ferroelastic lead(II) phosphate by r2SCAN => ΔHf -2.06 eV atom⁻¹; vs experimental value: formation enthalpy -620.3 kcal/mol (single crystal, 298 K)